Simulation summary

| formula | system | functional | remark | vacuum level offset ΔE$_{vac}$ (positive polar face minus negative polar face) [eV] |
|---|---|---|---|---|
| (0001)-cut slab of B4 (wurtzite, P63mc) ZnO with 6 cationic layers and vacuum on both sides | 2×2 periodicity, ion pairs adsorbed at 3 per 36 Å², NH$_{2}$⁻ on the positive side and H⁺ on the negative side | PBEsol on r²SCAN+rVV10 geometries | not checked against measurements; the relaxation didn't fully converge; unsure, as the film's gap is nearly or fully closed in r2SCAN+rVV10; sensitive to the arrangement of H | 2.35 |